First-principles data

[harmonic transition-state theory on r2SCAN+rVV10//rev-vdW-DF2] the reaction Hf(MeCp)(CH3)* → Hf(CH3)* + (MeCp)* on Hf/N-terminated HfN(100) (remark: the same calculation in rev-vdW-DF2 missed its lab check on barriers; DFT didn't follow the whole path): log10 kf(200 °C) in s⁻¹ = -5.4, log10 kf(300 °C) in s⁻¹ = -2.3, log10 kf(400 °C) in s⁻¹ = -0.1, log₁₀(k_−1/s⁻¹), reverse step, per site with θ = 1 for each reacting adsorbate, T = 300 °C = 7.9
[harmonic transition-state theory on rev-vdW-DF2] formation of N2* and O* from N2O* on the Mo(110) slab with EtCp preadsorbed at a surface density of 2.3 nm⁻², in-plane cell area 1.75 nm² (remark: this method missed its lab check on clean surfaces' barriers; an adsorbed state may be short-lived; it may split as it lands): log10 kf(200 °C) in s⁻¹ = 12.7, log10 kf(300 °C) in s⁻¹ = 12.8, log10 kf(400 °C) in s⁻¹ = 12.8
[harmonic transition-state theory on r2SCAN+rVV10//rev-vdW-DF2] reaction Al(CH3CH(CH2)CH3)3* → Al(CH3CH(CH2)CH3)2* + CH3CH(CH2)CH3* on Al-terminated RuAl(100) precovered with 1.2 dmbd per nm², 1.61 nm² cell, dmbd: 2,3-dimethylbutadiene (remark: the same calculation in rev-vdW-DF2 missed its lab check on clean surfaces' barriers; may be too fast, as any rise to the separated fragments isn't counted): log10 kf(200 °C) in s⁻¹ = -1.4, log10 kf(300 °C) in s⁻¹ = 0.8, log10 kf(400 °C) in s⁻¹ = 2.3
[harmonic transition-state theory on rev-vdW-DF2] the reaction Co(CH2CHCH2)(CO)3* → Co(CO)3* + CH2CHCH2* on Si-terminated CoSi2(111) precovered with 6.1 Co per nm², 1.49 nm² cell (remark: this method missed its lab check on clean surfaces' barriers; a bond is so stretched that an adsorbate may be little more than its pieces; the barrier may be far too high, as the path may not begin at the reactant's lowest pose; a lower path, on which other bonds change too, may exist; only an estimate, as no saddle converged; may be too fast, as any rise to the separated fragments isn't counted): log10 kf(200 °C) in s⁻¹ = 1.6, log10 kf(300 °C) in s⁻¹ = 3.4, log10 kf(400 °C) in s⁻¹ = 4.7
[harmonic transition-state theory on rev-vdW-DF2] the reaction Ru(acac)2(CO)2* → Ru(acac)2(CO)* + CO* on Ru(10-11), acac: acetylacetonate (remark: this method missed its lab check on barriers): log10 kf(200 °C) in s⁻¹ = 11.4, log10 kf(300 °C) in s⁻¹ = 11.7, log10 kf(400 °C) in s⁻¹ = 12.0, log₁₀(k_−1/s⁻¹), reverse step, per site with θ = 1 for each reacting adsorbate, T = 300 °C = 3.1, log10 of the reaction probability per gas-surface collision at 300 °C = 0.0
[harmonic transition-state theory on rev-vdW-DF2] Ir(hfac)(CO)2* → Ir(CF3C(O)CC(CF3)O)(CO)2* + H* on Ir(111) + 7.4 Si/nm², 1.61 nm² cell, hfac: hexafluoroacetylacetonate (remark: this method missed its lab check on clean surfaces' barriers; the surface itself rearranges; may be too fast, as any rise to the separated fragments isn't counted): log10 kf(200 °C) in s⁻¹ = -5.3, log10 kf(300 °C) in s⁻¹ = -1.9, log10 kf(400 °C) in s⁻¹ = 0.5, log10 of the reaction probability per gas-surface collision at 300 °C = 0.0
[harmonic transition-state theory on optB88-vdW//rev-vdW-DF2] TiCl2 + H → TiCl + HCl reaction with all species adsorbed on Si/Ti-terminated Ti5Si3(0001) (remark: the same calculation in rev-vdW-DF2 missed its lab check on barriers; the program warned about an electronic state; the path's real top is probably higher; probably too high; only an estimate, as no saddle converged): common logarithm of the rate constant of the forward reaction in s⁻¹ per site, at 200 °C and unit coverages = -24.2, common logarithm of the rate constant of the forward reaction in s⁻¹ per site, at 300 °C and unit coverages = -17.2, common logarithm of the rate constant of the forward reaction in s⁻¹ per site, at 400 °C and unit coverages = -12.3, log₁₀(k_−1/s⁻¹), reverse step, per site with θ = 1 for each reacting adsorbate, T = 300 °C = 9.8
[harmonic transition-state theory on optB88-vdW//rev-vdW-DF2] reaction Al(CH3)2Cl* → Al(CH3)Cl* + CH3* on Al/Ni-terminated NiAl(110) precovered with 3.0 Me-amd per nm², 1.64 nm² cell, Me-amd: N,N'-dimethylacetamidinate (remark: the same calculation in rev-vdW-DF2 missed its lab check on clean surfaces' barriers; may be too fast, as any rise to the separated fragments isn't counted): log10 kf(200 °C) in s⁻¹ = 0.9, log10 kf(300 °C) in s⁻¹ = 2.5, log10 kf(400 °C) in s⁻¹ = 3.7
[harmonic transition-state theory on r2SCAN+rVV10//rev-vdW-DF2] CHNH* → HCN* + H* on Al/Cu-terminated θ-CuAl2(101) (remark: the same calculation in rev-vdW-DF2 missed its lab check on barriers): log10 kf(200 °C) in s⁻¹ = 0.3, log10 kf(300 °C) in s⁻¹ = 2.6, log10 kf(400 °C) in s⁻¹ = 4.2, log₁₀(k_−1/s⁻¹), reverse step, per site with θ = 1 for each reacting adsorbate, T = 300 °C = 2.6
[harmonic transition-state theory on r2SCAN+rVV10//rev-vdW-DF2] reaction Ni(iPr-amd)* + H* → Ni* + HiPr-amd* on Al-terminated Ni2Al3(10-11), HiPr-amd: N,N'-diisopropylacetamidine, iPr-amd: N,N'-diisopropylacetamidinate (remark: the same calculation in rev-vdW-DF2 missed its lab check on barriers): common logarithm of the rate constant of the forward reaction in s⁻¹ per site, at 200 °C and unit coverages = -7.2, common logarithm of the rate constant of the forward reaction in s⁻¹ per site, at 300 °C and unit coverages = -3.7, common logarithm of the rate constant of the forward reaction in s⁻¹ per site, at 400 °C and unit coverages = -1.2, log₁₀(k_−1/s⁻¹), reverse step, per site with θ = 1 for each reacting adsorbate, T = 300 °C = 4.0
[harmonic transition-state theory on r2SCAN+rVV10//rev-vdW-DF2] the reaction SiCl2CH2CHCH2* → SiClCH2CHCH2* + Cl* on Ni/Si-terminated NiSi(010) (axes b < a < c) (remark: the same calculation in rev-vdW-DF2 missed its lab check on barriers): log10 kf(200 °C) in s⁻¹ = 8.9, log10 kf(300 °C) in s⁻¹ = 9.6, log10 kf(400 °C) in s⁻¹ = 10.1, log₁₀(k_−1/s⁻¹), reverse step, per site with θ = 1 for each reacting adsorbate, T = 300 °C = 7.6
[harmonic transition-state theory on r2SCAN+rVV10//rev-vdW-DF2] conversion of adsorbed Ta(N(CH3)2)4(NH3) into adsorbed Ta(N(CH3)2)4(NH2) plus adsorbed H on the N-terminated (10-11) surface of ε-TaN (remark: the same calculation in rev-vdW-DF2 missed its lab check on barriers): log10 kf(200 °C) in s⁻¹ = 9.6, log10 kf(300 °C) in s⁻¹ = 10.2, log10 kf(400 °C) in s⁻¹ = 10.7, log₁₀(k_−1/s⁻¹), reverse step, per site with θ = 1 for each reacting adsorbate, T = 300 °C = -7.0
[harmonic transition-state theory on r2SCAN+rVV10//rev-vdW-DF2] SiH3CH3* → SiH2CH3* + H* step on Si-terminated TaSi2(10-12) at a CH3O precoverage of 7.9 nm⁻², in-plane cell area 1.53 nm² (remark: the same calculation in rev-vdW-DF2 missed its lab check on clean surfaces' barriers; the surface itself rearranges; the layer rearranges into a lower form than its reference; an adsorbed state may be short-lived; it may split as it lands; the layer has a lower arrangement that the search missed; counts from the reactant's rearranged layer; the top may be too high, as its layer is in a higher form than the reactant's; the search may have missed a lower arrangement of the layer; may include a further rebuilding of the surface; the barrier may be far too high, as the top wasn't joined to the reactant; no saddle, as the path falls straight to the products): log10 kf(200 °C) in s⁻¹ = 9.6, log10 kf(300 °C) in s⁻¹ = 9.6, log10 kf(400 °C) in s⁻¹ = 9.6
[harmonic transition-state theory on r2SCAN+rVV10//rev-vdW-DF2] cyclo[CH(SiCl)CHCHCHCH]* → cyclo[CH(Si)CHCHCHCH]* + Cl* on the Si-terminated (110) surface of Mo5Si3 (remark: the same calculation in rev-vdW-DF2 missed its lab check on barriers): log10 kf(200 °C) in s⁻¹ = 2.0, log10 kf(300 °C) in s⁻¹ = 3.9, log10 kf(400 °C) in s⁻¹ = 5.2, log₁₀(k_−1/s⁻¹), reverse step, per site with θ = 1 for each reacting adsorbate, T = 300 °C = 1.9
[harmonic transition-state theory on rev-vdW-DF2] SiCl4* → SiCl3* + Cl* on the Ni-terminated δ-Ni2Si(100) surface (b < a < c setting) with 7.6 O/nm² preadsorbed, in-plane cell area 1.05 nm² (remark: this method missed its lab check on clean surfaces' barriers; the surface itself rearranges; the layer rearranges into a lower form than its reference; the layer has a lower arrangement that the search missed; counts from the reactant's rearranged layer; may include a further rebuilding of the surface): log10 kf(200 °C) in s⁻¹ = 5.1, log10 kf(300 °C) in s⁻¹ = 6.3, log10 kf(400 °C) in s⁻¹ = 7.2
[harmonic transition-state theory on optB88-vdW//rev-vdW-DF2] SiH3Cl* dissociation into SiH2Cl* and H* on the Si-terminated (112) surface of tetragonal WSi2 with 8.0 preadsorbed Cl atoms per nm², in-plane cell area 1.24 nm² (remark: the same calculation in rev-vdW-DF2 missed its lab check on clean surfaces' barriers; the surface itself rearranges; the layer has a lower arrangement that the search missed; the layer rearranges into a higher form than its reference, and a lower one may exist; may include a further rebuilding of the surface): log10 kf(200 °C) in s⁻¹ = -2.7, log10 kf(300 °C) in s⁻¹ = -0.2, log10 kf(400 °C) in s⁻¹ = 1.6